First-principles data

amorphous Al₂O₃ slab bearing 7.2 OH per square nanometer of surface, band of the O-H stretch of hydrogen-bonded OH bonded to two Al (the higher in wavenumber of 2 such; one mode per cell) at the reacting site after the step O-H* + HfCl4 → O-HfCl3* + HCl, 1.1 nm² cell by PBEsol (remark: not checked against measurements; one small patch, and a learned potential made the glass; other bonds also changed, which the equation doesn't show; the product may have lower forms) -> absolute IR intensity A per cell (E-field perpendicular to the surface) 84 km/mol
amorphous SiO₂ slab bearing 4.1 OH per square nanometer of surface, band of the Si-O stretch of O bonded to Hf and Si (mixed with the Si-O stretch of OH bonded to Si; the lower in wavenumber of 2 such; one mode per cell) at the reacting site before the step (O)2Hf(NEtMe)2* + H2O → (O)2Hf(NEtMe)(OH)* + HNEtMe (earlier: Hf(NEtMe)4 binds at O-H and loses NEtMe as HNEtMe, then the grafted group loses NEtMe as HNEtMe to another O-H), 1.5 nm² cell by PBEsol (remark: not checked against measurements; one small patch, and a learned potential made the glass) -> absolute IR intensity A per cell (E-field perpendicular to the surface) 37 km/mol
Si(110) surface with all other sites capped by H, band of the Ge-C stretch of CH3 bonded to Ge (one mode per cell) at the reacting site before the step CH3* + H* → CH4(g) (at two bonded surface atoms (Ge-CH3 and Ge-H)), 1.3 nm² cell by r2SCAN+rVV10 (remark: not checked against measurements) -> absolute IR intensity A per cell (E-field perpendicular to the surface) 2.2 km/mol
β-Si₃N₄(0001) with 6.0 NH₂/nm² and 6.0 NH/nm², band of the rock of NH2 bonded to Si (3 modes per cell) at the reacting site before the step N-H* + Si(nPr)Cl3 → N-Si(nPr)Cl2* + HCl, 1.5 nm² cell by rev-vdW-DF2 (remark: not checked against measurements) -> absolute IR intensity A per cell (E-field perpendicular to the surface) 2.7 km/mol
bare Ru(0001), band of the symmetric C-H stretch of CH3 bonded to Al (one mode per cell) at the reacting site before the step AlMe2* → AlMe* + Me* (earlier: AlMe3 monomer dissociates at its bond to Me), 1.0 nm² cell by rev-vdW-DF2 (remark: not checked against measurements; one Me had left the Al atom beforehand, which the equation doesn't show; other bonds also changed, which the equation doesn't show) -> absolute IR intensity A per cell (E-field perpendicular to the surface) 4.5 km/mol
amorphous InGaZnO4 with 6.9 OH per nm², band of the Al-O stretch of O bonded to Al and two Zn (mixed with the skeletal bend at Zn bonded to four O; one mode per cell) at the reacting site before the step O-H* + O-AlCl2* → (O)2AlCl* + HCl (earlier: AlCl3 monomer binds at O-H and loses Cl as HCl), 1.2 nm² cell by PBEsol (remark: not checked against measurements; one small patch, and a learned potential made the glass; other bonds also changed, which the equation doesn't show) -> absolute IR intensity A per cell (E-field perpendicular to the surface) 33 km/mol
adsorbate-free Ge(100) with tilted dimers in a p(2×2) arrangement, band of the skeletal bend at N bonded to two C and Ge (mixed with the skeletal bend at Ge bonded to three Ge and N; one mode per cell) at the reacting site after the step Hf(NEtMe)4 → Hf(NEtMe)3* + NEtMe*, 1.3 nm² cell by rev-vdW-DF2 (remark: not checked against measurements; the product may have lower forms) -> absolute IR intensity A per cell (E-field perpendicular to the surface) 0.3 km/mol
hydroxylated monoclinic HfO2(-111), with 2.3 terminal OH and 2.3 bridging OH per nm², band of the bend of OH bonded to Ga and Hf (the lower in wavenumber of 2 such; one mode per cell) at the reacting site after the step O-H* + GaEt3 → O-GaEt2* + C2H6, 1.3 nm² cell by PBEsol (remark: not checked against measurements; the product may have lower forms) -> absolute IR intensity A per cell (E-field perpendicular to the surface) 0.5 km/mol
bare Ir(111), band of the Si-Cl stretch of Cl bonded to Ir and Si (mixed with the symmetric Ir-Si stretch of SiH bonded to Cl and two Ir; the higher in wavenumber of 2 such; one mode per cell) at the reacting site before the step SiH2Cl* → SiH2* + Cl* (earlier: SiH2Cl2 dissociates at its bond to Cl), 1.0 nm² cell by rev-vdW-DF2 (remark: not checked against measurements; one H had left the Si atom beforehand, which the equation doesn't show) -> absolute IR intensity A per cell (E-field perpendicular to the surface) 14 km/mol
clean (1̄11) facet of m-ZrO₂, band of the rock of CH3 bonded to N (mixed with the antisymmetric N-C stretch of CH3 bonded to N; the 2nd highest in wavenumber of 3 such; 3 modes per cell) at the reacting site after the step SiMe3(NMe2) → SiMe3* + NMe2*, 1.3 nm² cell by PBEsol (remark: not checked against measurements; the product may have lower forms) -> absolute IR intensity A per cell (E-field perpendicular to the surface) 3.8 km/mol
uncovered (110) face of molybdenum, band of the skeletal bend at CH bonded to two C and three Mo (mixed with the symmetric Mo-C stretch of CH bonded to two C and three Mo; the 4th highest in wavenumber of 5 such; one mode per cell) at the reacting site after the step Pt(MeCp)Me3 → Pt(MeCp)Me2* + Me*, 1.1 nm² cell by rev-vdW-DF2 (remark: not checked against measurements; other bonds also changed, which the equation doesn't show; the product may have lower forms) -> absolute IR intensity A per cell (E-field perpendicular to the surface) 0.1 km/mol